{"formula": "Ru(0001) (clean surface)", "case": "(cyclopentadienyl)tris(dimethylamido)hafnium adsorbed on a full inhibitor layer of benzenethiol (bound by PhSH → C6H5S* + ½ H2; 1.9 per nm²), less one molecule per cell,, 1.57 nm² cell", "xc": "optB88-vdW//r2SCAN+rVV10", "remark": "not checked against measurements; the inhibitors move aside, over an unknown barrier", "non-dissociative adsorption energy (negative if bound) [eV]": -1.54}
{"formula": "W(110) (clean surface)", "case": "W(CO)6 adsorbed on a full inhibitor layer of butanethiol (bound by BuSH → C4H9S* + ½ H2; 6.1 per nm²), less one molecule per cell,, 1.48 nm² cell", "xc": "rev-vdW-DF2//r2SCAN+rVV10", "remark": "not checked against measurements; the reference layer relaxed to a lower form", "non-dissociative adsorption energy (negative if bound) [eV]": -0.46}
{"formula": "NH2-covered SiO2(101) in the α-cristobalite phase with an areal density of 4.9 NH2/nm²", "case": "Mo(CO)6 adsorbed, 1.63 nm² cell", "xc": "optB88-vdW//r2SCAN+rVV10", "remark": "not checked against measurements; the slab has a lower form; the surface is metastable, as it has a lower form", "non-dissociative adsorption energy (negative if bound) [eV]": -0.62}
{"formula": "hydroxylated hexagonal La2O3(0001) slab with a surface OH concentration of 10.0 nm⁻²", "case": "bis(ethylcyclopentadienyl)ruthenium adsorbed on a full inhibitor layer of aniline (bound by aniline + OH* → C6H6N* + H2O; 3.3 per nm²), less one molecule per cell,, 1.20 nm² cell", "xc": "ωB97M-V//r2SCAN+rVV10", "remark": "not checked against measurements; the slab has a lower form; the surface has many forms, and lower ones may exist", "non-dissociative adsorption energy (negative if bound) [eV]": -1.14}
{"formula": "hydroxylated (-111) surface of monoclinic HfO2 with terminal and bridging OH coverages of 2.3 and 2.3 nm⁻², respectively", "case": "HfCl4 adsorbed on a full inhibitor layer of aniline (bound by aniline + OH* → C6H6N* + H2O; 4.6 per nm²), 1.31 nm² cell", "xc": "HSE06-D3(BJ)//r2SCAN+rVV10", "remark": "not checked against measurements", "non-dissociative adsorption energy (negative if bound) [eV]": -0.46}
{"formula": "hydroxylated (0001) surface of wurtzite ZnO with 5.6 bridging OH groups per nm²", "case": "HfCl4 adsorbed on a full inhibitor layer of (dimethylamino)trimethylsilane (bound by SiMe3(NMe2) + H* → SiC3H9* + C2H7N; 2.8 per nm²), 1.44 nm² cell", "xc": "r2SCAN+rVV10", "remark": "not checked against measurements; it binds more strongly between the inhibitors; the polar slab has an unscreened field", "non-dissociative adsorption energy (negative if bound) [eV]": -0.33}
{"formula": "hydroxylated rutile SnO2(110), with 4.7 terminal OH and 4.7 bridging OH per nm²", "case": "MoCl5 adsorbed, 1.29 nm² cell", "xc": "r2SCAN+rVV10", "remark": "not checked against measurements; includes a surface proton's move; sensitive to the slab's thickness", "non-dissociative adsorption energy (negative if bound) [eV]": -2.03}
{"formula": "bare TiN(100)", "case": "bis(ethylcyclopentadienyl)ruthenium adsorbed on a full inhibitor layer of 2,2,6,6-tetramethyl-3,5-heptanedione (enol) (bound by Hthd → C11H19O2* + ½ H2; 1.7 per nm²), 1.78 nm² cell", "xc": "rev-vdW-DF2//r2SCAN+rVV10", "remark": "not checked against measurements; its electronic state is in doubt", "non-dissociative adsorption energy (negative if bound) [eV]": -0.62}
{"formula": "Cu(111) (clean surface)", "case": "H2O adsorbed on a full inhibitor layer of benzenethiol (bound by PhSH → C6H5S* + ½ H2; 5.4 per nm²), 1.48 nm² cell", "xc": "optB88-vdW//r2SCAN+rVV10", "remark": "r2SCAN+rVV10 missed its lab check on layers' densities and losses; includes a rearrangement of the surface", "non-dissociative adsorption energy (negative if bound) [eV]": 0.11}
{"formula": "Si0.5Ge0.5(100), with OH on each dimer's Si and H on its Ge, on alternate sides of the row", "case": "tetrakis(dimethylamido)hafnium adsorbed on a full inhibitor layer of (dimethylamino)trimethylsilane (bound by SiMe3(NMe2) + H* → SiC3H9* + C2H7N; 3.3 per nm²), less one molecule per cell,, 1.22 nm² cell", "xc": "rev-vdW-DF2//r2SCAN+rVV10", "remark": "not checked against measurements; one random arrangement of the alloy", "non-dissociative adsorption energy (negative if bound) [eV]": -0.64}
{"formula": "bare Mo(110)", "case": "MoO2Cl2 adsorbed on a full inhibitor layer of octylphosphonic acid (bound by OctPO3H2 → PC8H18O3* + ½ H2; 5.9 per nm²), less one molecule per cell,, 1.54 nm² cell", "xc": "rev-vdW-DF2//r2SCAN+rVV10", "remark": "not checked against measurements; it binds more strongly between the inhibitors; the reference layer relaxed to a lower form", "non-dissociative adsorption energy (negative if bound) [eV]": -0.76}
{"formula": "disordered RuO2 layer on Ru(0001), with 3.8 OH per nm² (a model of ruthenium's native oxide)", "case": "bis(ethylcyclopentadienyl)ruthenium adsorbed on a full inhibitor layer of acetic acid (bound by AcOH + OH* → C2H3O2* + H2O; 3.8 per nm²), less one molecule per cell,, 1.57 nm² cell", "xc": "rev-vdW-DF2//r2SCAN+rVV10", "remark": "not checked against measurements; a better pose may have been missed; its electronic state is in doubt; one patch of a glass that a learned potential made; the reference layer relaxed to a lower form", "non-dissociative adsorption energy (negative if bound) [eV]": -0.77}